At the r2SCAN+U level, CaMnF5 (C2/c) shows a formation enthalpy of -3.41 eV/atom.
At the r2SCAN meta-GGA level, Ca2MgPd2 (Immm) (remark: without LO-TO splitting) shows a maximum zone-center phonon frequency (no LO-TO splitting) of 277 cm-1.